{"compound": "chalcopyrite AgGaSe2", "system": "Ga(2p) photoemission peak, reference: gallium, in space group 64", "method": "DFT (r2SCAN)", "binding energy relative to the valence band maximum [eV]": 1117.04, "XPS chemical shift [eV]": 0.64, "initial-state shift [eV]": -0.19, "final-state contribution to the CLS [eV]": 0.84}
{"compound": "BiGaTeCl4", "space_group": "I-4", "system": "Cl 2p core level, reference: BiOCl, in space group 129", "method": "DFT (r2SCAN)", "binding energy relative to the valence band maximum [eV]": 196.88, "XPS chemical shift [eV]": 1.38, "initial-state shift [eV]": 0.95, "final-state contribution to the CLS [eV]": 0.44}
{"compound": "perovskite BiInO3", "space_group": "Pna21", "system": "In(3d5/2) photoemission peak", "method": "hybrid DFT (HSE06)", "binding energy relative to the valence band maximum [eV]": 439.85}
{"compound": "AlWO4", "space_group": "C2/m", "system": "O(1s) photoemission peak", "method": "r2SCAN+U", "binding energy relative to the valence band maximum [eV]": 529.28}
{"compound": "Ga7BN8", "space_group": "Cm", "system": "Ga 2p core level, reference: gallium, in space group 64", "method": "DFT (r2SCAN)", "binding energy relative to the valence band maximum [eV]": 1115.68, "XPS chemical shift [eV]": -0.72, "initial-state shift [eV]": -2.17, "final-state contribution to the CLS [eV]": 1.45}
{"compound": "Ba4In2Te2S5", "space_group": "P4/mbm", "system": "Ba 3d core level, reference: barium, in space group 229", "method": "DFT (r2SCAN)", "binding energy relative to the valence band maximum [eV]": 779.32, "XPS chemical shift [eV]": -1.18, "initial-state shift [eV]": -2.54, "final-state contribution to the CLS [eV]": 1.36}
{"compound": "Ba3V2O8", "space_group": "R-3m", "system": "O(1s) photoemission peak", "method": "hybrid DFT (HSE06)", "binding energy relative to the valence band maximum [eV]": 526.18}
{"compound": "ZrS2", "space_group": "P63mc", "system": "S(2p) photoemission peak, reference: 2H-TaS2, in space group 194", "method": "DFT (r2SCAN)", "binding energy relative to the valence band maximum [eV]": 160.40, "XPS chemical shift [eV]": -0.41, "initial-state shift [eV]": -0.89, "final-state contribution to the CLS [eV]": 0.48}
{"compound": "ZrCuSiAs-type LaZnAsO", "space_group": "P4/nmm", "system": "As 3d core level, reference: arsenic, in space group 166", "method": "DFT (r2SCAN)", "binding energy relative to the valence band maximum [eV]": 40.16, "XPS chemical shift [eV]": -1.54, "initial-state shift [eV]": -1.85, "final-state contribution to the CLS [eV]": 0.31}
{"compound": "ordered Sb2Se2.25S0.75", "space_group": "P-1", "system": "S(2p) photoemission peak, reference: 2H-TaS2, in space group 194", "method": "DFT (r2SCAN)", "binding energy relative to the valence band maximum [eV]": 160.81, "XPS chemical shift [eV]": 0.00, "initial-state shift [eV]": 0.03, "final-state contribution to the CLS [eV]": -0.03}
{"compound": "β-InSe", "system": "Se(3d5/2) photoemission peak", "method": "hybrid DFT (HSE06)", "binding energy relative to the valence band maximum [eV]": 53.06}
{"compound": "Ag3PSe4", "space_group": "Pmn21", "system": "Ag(3d5/2) photoemission peak", "method": "hybrid DFT (HSE06)", "binding energy relative to the valence band maximum [eV]": 365.44}